Q: What does r2SCAN give for trigonal KAg<sub>3</sub>Cd(CN)<sub>6</sub> (P312)?
A: The energy spacing of the two uppermost valence bands is 0.00 eV.

Q: What does r2SCAN + SOC give for cubic Ni<sub>7</sub>Ir (Fm-3m)?
A: The orbital moment per Ir atom (M ∥ a) is 0.100 Bohr magnetons.

Task: estimate the r2SCAN result for Sc2MnPt3Si4 (P-4m2).
Answer: intraband plasma frequency 2.72 eV, RMS Fermi velocity 3.65 ×10⁵ m/s, electrical resistivity times electron MFP 26.7 ×10⁻¹⁶ Ω m², ħω_p,min 2.14 eV, ω<sub>p</sub>,max 2.97 eV and ρλ along the most favorable axis 23.5 ×10⁻¹⁶ Ω m²

Q: What does HSE06 give for orthorhombic C<sub>7</sub>H<sub>9</sub>FO<sub>3</sub> (P2<sub>1</sub>2<sub>1</sub>2<sub>1</sub>)?
A: The calculated smallest direct gap is 4.76 eV and the calculated fundamental gap including spin–orbit effects is 4.62 eV.

Task: estimate the r2SCAN result for monoclinic Zr<sub>2</sub>Se<sub>2</sub>S (C2/c).
Answer: absolute value of eQV_zz/h at the sulfur nucleus 1.96 MHz and max. NQR freq. (S) 0.986 MHz

Task: estimate the r2SCAN result for orthorhombic NdNiSn (Pnma).
Answer: ⟨ε<sub>2</sub>^inter⟩ (800–2500 nm) 22

Q: What does r2SCAN+rVV10 give for rhombohedral SrBi<sub>2</sub>O<sub>4</sub> (R-3m)?
A: The volume is 19 Å3/atom.

Task: estimate the r2SCAN result for monoclinic ScMo<sub>2</sub>O<sub>7</sub>F (P2/c).
Answer: heat of formation -2.7 eV/atom

Q: What does r2SCAN give for triclinic Yb<sub>8</sub>Tl<sub>3</sub> (P-1)?
A: The mean atoms-in-molecules (AIM) basin volume for Yb is 23.6 Å³ and the mean atoms-in-molecules (AIM) basin volume for Tl is 48.8 Å³.

Task: estimate the r2SCAN result for EuFe2Si2 (I4/mmm).
Answer: ε<sub>2</sub> at 0.5 eV excluding the intraband (Drude) term 61, ε<sub>2</sub> at 0.75 eV excluding the intraband (Drude) term 42, ε<sub>2</sub> at 1 eV excluding the intraband (Drude) term 30, ε<sub>2</sub> at 1.25 eV excluding the intraband (Drude) term 24, ε<sub>2</sub> at 1.5 eV excluding the intraband (Drude) term 21 and ε<sub>2</sub> at 2 eV excluding the intraband (Drude) term 18

Task: estimate the r2SCAN result for orthorhombic Ag<sub>4</sub>Se<sub>2</sub>F (Cmcm).
Answer: volume 19 Å3/atom

Q: What does r2SCAN+rVV10 give for monoclinic Sb<sub>4</sub>As<sub>3</sub>Se (Pm)?
A: The heat of formation is 0.0 eV/atom.

Q: What does r2SCAN+rVV10 shifted to the HSE06 gap give for monoclinic RbMgMnTe<sub>3</sub> (P2<sub>1</sub>/m)?
A: The n(0) is 3.00, the clamped-ion dielectric permittivity ε(∞) is 8.98, the real refractive index (589 nm) is 2.35, the long-wavelength birefringence is 1.149, the refractive-index anisotropy at 589 nm is 0.342 and the absorption threshold for vertical transitions at α = 1 μm⁻¹ is 0.77 eV.

Task: estimate the r2SCAN result for Sr2GaSbO6 (I4/m).
Answer: mean atoms-in-molecules (AIM) basin volume for Sr 15.5 Å³, mean atoms-in-molecules (AIM) basin volume for Ga 6.8 Å³, mean atoms-in-molecules (AIM) basin volume for Sb 8.5 Å³ and mean atoms-in-molecules (AIM) basin volume for O 12.6 Å³

Q: What does r2SCAN give for hexagonal BaPd<sub>3</sub>Sn<sub>2</sub> (P6/mmm)?
A: The mean atoms-in-molecules (AIM) basin volume for Ba is 26.9 Å³, the mean atoms-in-molecules (AIM) basin volume for Pd is 22.4 Å³ and the mean atoms-in-molecules (AIM) basin volume for Sn is 20.8 Å³.

Q: What does r2SCAN give for tetragonal BaSrBiO<sub>4</sub> (I4mm)?
A: The number of 2p electrons per oxygen atom in filled states is 5.1 and the DOS-weighted average of E − E<sub>F</sub> over occupied O 2p states is -3.43 eV.

Task: estimate the r2SCAN result for the 99Ru Mössbauer spectrum of tetragonal Zr<sub>2</sub>Ru<sub>5</sub>GeB<sub>2</sub> (P4/mbm).
Answer: ⟨δ⟩ relative to Ru metal -0.28 mm/s

Task: estimate the r2SCAN+U result for monoclinic YCrW<sub>2</sub>O<sub>8</sub> (P2/c).
Answer: mean atoms-in-molecules (AIM) basin volume for Y 12.0 Å³, mean atoms-in-molecules (AIM) basin volume for Cr 8.4 Å³, mean atoms-in-molecules (AIM) basin volume for W 9.8 Å³ and mean atoms-in-molecules (AIM) basin volume for O 12.6 Å³

Q: What does r2SCAN give for tetragonal NaAcF<sub>4</sub> (P4/mmm)?
A: The heat of formation is -4.0 eV/atom.

Q: What does r2SCAN give for monoclinic CsCu<sub>2</sub>Sc<sub>3</sub>Se<sub>6</sub> (C2/m)?
A: The energy spacing of the two uppermost valence bands is 0.19 eV.

Q: What does r2SCAN give for hexagonal HfNb<sub>2</sub>AlC<sub>2</sub> (P6<sub>3</sub>/mmc)?
A: The electric field gradient (EFG) V<sub>zz</sub> at hafnium nuclei is 1.24 ×10²¹ V/m², the EFG asymmetry (Hf) is 0.00, the absolute value of eQV_zz/h at the hafnium nucleus is 101 MHz, the max. NQR freq. (Hf) is 21.7 MHz, the electric field gradient (EFG) V<sub>zz</sub> at niobium nuclei is 3.45 ×10²¹ V/m² and the EFG asymmetry (Nb) is 0.00.

Q: What does r2SCAN give for Ca2Rh2Al (Immm)?
A: The orbital-resolved DOS at E<sub>F</sub> for Ca 3d (eV⁻¹ per Ca atom) is 0.24, the orbital-resolved DOS at E<sub>F</sub> for Rh 4d (eV⁻¹ per Rh atom) is 0.36 and the orbital-resolved DOS at E<sub>F</sub> for Al 3p (eV⁻¹ per Al atom) is 0.31.

Q: What does r2SCAN give for ScCr2Ga4 (I4/mmm)?
A: The N(E<sub>F</sub>) is 0.32 per eV per atom.

Task: estimate the r2SCAN+U result for haradaite (SrVSi<sub>2</sub>O<sub>7</sub>).
Answer: average Bader charge of Sr 1.69 e, average Bader charge of V 2.15 e, average Bader charge of Si 3.34 e and average Bader charge of O -1.50 e